Calculated properties

crystal, theory, work of separation [J/m²], shortest distance across [Å], contact potential [eV]
Pm-3m RuAl (100) on an I-4 Ni3P (110) substrate, r2SCAN+rVV10, 4.65, 2.27, -0.48